DFT results

formula; case; theory; remark; mean energy of the La f level in the conduction band (above the valence band edge) [eV]; bottom of the La f level in the conduction band (above the valence band edge) [eV]; top of the La f level in the conduction band (above the valence band edge) [eV]; filling of the La f level in the conduction band [%]; share on La of the La f level in the conduction band [%]
c-SrTiO3:La (Pm-3m) with La_Sr on 6.25% of Sr sites, 1.0×10²¹ cm⁻³; periodic neutral impurities, r2SCAN lattice of the undoped host, spin-orbit coupling neglected; TASK on r²SCAN geometries; "not checked against measurements; forms that distort the whole host were lower"; 5.45; 5.23; 5.56; 0.0; 82